DFT results

| Compound | Symmetry | Case | lab value | Method | Result |
|---|---|---|---|---|---|
| NaLaSe2 | C2/m | - | - | DFT-r2SCAN | bulk modulus 39 GPa |
| (100) Ba4Cu5Ag surface | C2/m | - | - | DFT-r2SCAN | work function 2.48 eV |
| ZnBeSe2 | Pmn21 | - | - | DFT-r2SCAN | volume 19.9 Å³/atom |
| (001) Er2RhSi3 surface | Fddd | - | - | r²SCAN+rVV10 | surface energy 1.97 J/m2 |
| CuP15 | P21/m | - | - | DFT-r2SCAN | magnetic moment 0.00 μB/atom |
| Hf10Ga4Sn3N | P31m | no spin | - | DFT-r2SCAN | formation energy -0.60 eV/atom |
| (001) BaLa2Fe2O7 surface | P42/mnm | alt. termination | - | r²SCAN+U | surface energy 1.12 J/m2 |
| (0001) TlScTe2 surface | R-3m | - | - | r²SCAN+rVV10 | ionization potential 3.57 eV |
| Y3Ni8Ge8 | P4/mmm | - | - | DFT-r2SCAN | magnetic moment 0.00 μB/atom |
| HfGe2MoTe3O2F16 | C2 | - | - | DD-r²SCANH with spin-orbit coupling | computed band gap 3.70 eV |
| (12-38) Ti4Fe3Co surface | R-3m | - | - | DFT-r2SCAN | work function 3.75 eV |
| spinel MgV2O4 | Fd-3m | - | density = 4.31 g/cm³ (magnesiocoulsonite) | SCAN | density 4.27 g/cm³ |